{"formula": "LiAlP2S6", "case": "Te substituting for P in a sheet, 1 in 8", "xc": "MS0", "remark": "doubtful: it includes the strain energy of another functional's geometry", "energy of substitution [eV]": 3.3}
{"formula": "hexagonal Ta₄CN₃", "sg": "P-6m2", "case": "substitutional oxygen impurity at the nitrogen site (site 1 of 2), 1 out of 12", "xc": "hybrid DFT (HSE06)", "remark": "doubtful: it includes the strain energy of another functional's geometry", "energy of substitution [eV]": -1.6}
{"formula": "cinnabar (mercury sulfide)", "case": "substitutional tin impurity at the sulfur site, 1 out of 12", "xc": "DFT-LDA", "energy of substitution [eV]": 1.5}
{"formula": "Co3Al", "sg": "Fm-3m", "case": "Cu substituting for Co (next to 4 Al and 4 Co), 1 in 24", "xc": "MACE-MPA-0 (machine-learned potential)", "energy of substitution [eV]": 0.4}
{"formula": "orthorhombic Y₂Pd₄GaGe₃", "sg": "C222", "case": "substitutional bismuth impurity at the germanium site (4-fold site), 1 out of 9", "xc": "DFT (PBEsol)", "energy of substitution [eV]": 1.1}
{"formula": "L12 Pt₃Ag", "case": "substitutional niobium impurity at the platinum site, 1 out of 24", "xc": "MS-B86bl", "remark": "doubtful: it includes the strain energy of another functional's geometry", "energy of substitution [eV]": -2.1}
{"formula": "hexagonal WNi₇", "sg": "P-6m2", "case": "substitutional platinum impurity at the nickel site (site 2 of 3), 1 out of 21", "xc": "DFT (PBEsol)", "energy of substitution [eV]": -0.1}
{"formula": "orthorhombic Mg₂BiVO₆", "sg": "Cmcm", "case": "substitutional sulfur impurity at the oxygen site (4-fold site), 1 out of 24", "xc": "hybrid DFT (HSE06)", "energy of substitution [eV]": 3.2}
{"formula": "B20 PtAl", "sg": "P213", "case": "Cr substituting for Al, 1 in 16", "xc": "hybrid DFT (HSE06)", "energy of substitution [eV]": 2.2}
{"formula": "beta-lithium orthotantalate", "sg": "C2/c", "case": "substitutional ruthenium impurity at the tantalum site, 1 out of 4", "xc": "vdW-DF2", "remark": "doubtful: it includes the strain energy of another functional's geometry", "energy of substitution [eV]": 7.3}
{"formula": "triclinic Mg₂Pb₅Se₇", "sg": "P-1", "case": "substitutional gold impurity at the magnesium site, 1 out of 4", "xc": "hybrid DFT (HSE06)", "remark": "doubtful: it includes the strain energy of another functional's geometry", "energy of substitution [eV]": 3.3}
{"formula": "triclinic In₄Al₃P₂As₅", "sg": "P1", "case": "substitutional silicon impurity at the arsenic site (site 2 of 5), 1 out of 10", "xc": "PET-MAD-S 1.6 (machine-learned potential)", "energy of substitution [eV]": 1.7}
{"formula": "rhombohedral TaNiSi", "sg": "R-3m", "case": "substitutional germanium impurity at the silicon site, 1 out of 8", "xc": "r2SCAN-L", "remark": "doubtful: it includes the strain energy of another functional's geometry", "energy of substitution [eV]": 0.4}
{"formula": "monoclinic In₇GaAs₅Sb₃", "sg": "Pm", "case": "substitutional sulfur impurity at the arsenic site (site 4 of 5), 1 out of 10", "xc": "PET-MAD-S 1.6 (machine-learned potential)", "energy of substitution [eV]": -0.3}
{"formula": "tetragonal SrMg₆Al₂", "sg": "P4/mmm", "case": "substitutional potassium impurity at the strontium site, 1 out of 4", "xc": "DFT (r2SCAN)", "energy of substitution [eV]": 1.5}
{"formula": "rhombohedral ordered Sn₀.₃Ge₀.₁Si₀.₆", "sg": "R3m", "case": "substitutional bismuth impurity at the tin site (site 2 of 3), 1 out of 12", "xc": "SG4", "remark": "doubtful: it includes the strain energy of another functional's geometry", "energy of substitution [eV]": 1.0}